Calculated properties

When the copper cadmium gallium selenide CuCd2GaSe4 in I-42m, tetragonal is calculated with hybrid DFT (HSE06), the calculated minimum direct band gap is 1.32 eV, the calculated SOC-corrected band gap is 1.24 eV, the ρ is 5.49 g/cc and the E_compound − E_competing phases is 19 meV/atom.

We ran DFT (r2SCAN) on intermetallic Sc6Co5(100) surface in Immm, orthorhombic and found that its surface energy is 1.75 J m-2.

When the molybdenum aluminum bismuth antimonide MoAl31Bi16Sb16 in P1, triclinic is calculated with HSEsol, the calculated band gap Eg is 0.47 eV.

When the chromium hafnium ruthenium fluoride Cr8Hf7RuF48 in P-1, triclinic is calculated with r2SCAN+U (remark: the magnetic order is undecided), the net spin moment is 0.47 Bohr magnetons per atom.

We ran the study of adsorption in HSE06 (starting from r2SCAN's structures) on the (111) surface of NbW in Cmmm and found that its E_ads of CO (HSE06) is -2.568 eV.

When the cadmium beryllium selenide CdBeSe2 in I-42d, tetragonal is calculated with the study of doping limits (r2SCAN, against HSE06's band edges), the p-type pinning energy relative to the VBM is -0.38 eV and the n-type doping limit below the CBM is 0.182 eV.

We ran BEEF-vdW on He(i) in MgVSi2O6 in C2/c, monoclinic and found that its difference in total cell magnetic moment (with minus without one interstitial He atom) is 0.00 Bohr magnetons.

When Nd2TeS2(01-11) surface in P-3m1, trigonal is calculated with DFT (r2SCAN), the surface energy is 0.47 J m-2.